bare Ru(0001), surface Ru atom (bonded to 9 Ru, and to Si of the adsorbate; level with the adsorbate-free surface's top heavy atom) beside reacted Si(nPr)Cl3 (split into C3H7Cl2Si (on Ru) and Cl (on Ru)), coverage 0.99 per nm²
functional: RPBE ΔSCF on r2SCAN+rVV10 geometries
remark: its lab check passed, but had no case like this; other products may be lower
core-level Ru 3d5/2 binding energy (from the Fermi level, calibrated to one measured line): 279.63 eV
core-level Ru 3d5/2 binding-energy shift (relative to the substrate's own line): -0.36 eV